When the SiF₂(SH) + F⁻ channel of DEA to gaseous SiF₃(SH) is calculated with PBE0-D3(BJ)//ωB97X-D3(BJ) (remark: not checked against measurements), the thermochemical threshold energy at 0 K is 3.36 eV. We ran CCSD(T)//ωB97X-D3(BJ) on the reaction Cu(PH₃)(g) + e⁻ → Cu⁻(g) + PH₃⁺(g) + e⁻ (remark: not checked against measurements) and found that its thermochemical threshold energy at 0 K is 9.06 eV. We ran r2SCAN-D4//ωB97X-D3(BJ) on the WO(OH)⁻ + O dissociation channel of electron attachment to an isolated WO₂(OH) molecule (remark: not checked against measurements; a ground state's spin is unsure) and found that its thermochemical threshold energy at 0 K is 6.31 eV. We ran B2GP-PLYP-D3(BJ)//ωB97X-D3(BJ) on electron attachment to an isolated TaF₂(NH₂) molecule with dissociation into neutral TaF₂ and the NH₂⁻ anion (remark: not checked against measurements; a ground state's spin is unsure) and found that its thermochemical threshold energy at 0 K is 3.92 eV. We ran B2GP-PLYP-D3(BJ)//ωB97X-D3(BJ) on the process IrO₂H₂(g) + e⁻ → IrO₂H(g) + H⁺(g) + 2e⁻ (remark: not checked against measurements) and found that its thermochemical threshold energy at 0 K is 15.16 eV. When the gas-phase dissociative electron attachment e⁻ + SiMeCl → SiCl⁻ + CH3 is calculated with B2GP-PLYP-D3(BJ)//ωB97X-D3(BJ) (remark: not checked against measurements), the thermochemical threshold energy at 0 K is 1.88 eV. When the gas-phase dissociative ionization e⁻ + ZnMe(OCH2CF3) → ZnMe + OCH2CF3⁺ (rearranged) + 2 e⁻ is calculated with ωB97M-V//ωB97X-D3(BJ) (remark: not checked against measurements), the thermochemical threshold energy at 0 K is 11.78 eV. We ran CCSD(T)//ωB97X-D3(BJ) on the gas-phase dissociative electron attachment e⁻ + tmeda → CH2NMe2⁻ + CH2NMe2 (parent molecule: tetramethylethylenediamine) (remark: not checked against measurements) and found that its thermochemical threshold energy at 0 K is 3.28 eV.